First-principles data

compound, system, theory, remark, pre-reactive complex energy relative to the separated reactants (free molecule and empty glass) [eV]
amorphous carbon-doped silicon oxide (SiCOH) with a methyl/Si molar ratio of one third (represented by Si30C10O55H30), "reaction Si-O + NH3 → Si-NH2 + H-O of one molecule with one Si-O bond, one scissile bond of 1.62 Å selected for a low-lying transition state, with 4 O around the target Si and 2 Si around the leaving O, whose other bond is at 122° to it", rev-vdW-DF2 on r2SCAN+rVV10 geometries, not checked against measurements; the glass is a bond-switching model; the starting state may be no true minimum, -0.42